Calculated properties

| compound | system | functional | ΔEf(q = +4) with the Fermi energy at the VBM [eV] | ΔEf(q = +3) with the Fermi energy at the VBM [eV] | ΔEf(q = +2) with the Fermi energy at the VBM [eV] | ΔEf(q = +1) with the Fermi energy at the VBM [eV] | ΔEf(q = -1) with the Fermi energy at the VBM [eV] | ΔEf(q = -2) with the Fermi energy at the VBM [eV] |
|---|---|---|---|---|---|---|---|---|
| wollastonite-1A (CaSiO3) | Si self-interstitial (Si_i), in the growth limit that most favours this defect | r2SCAN with HSE06 band edges | -9.01 | -6.11 | -4.03 | 0.44 | 9.99 | 15.69 |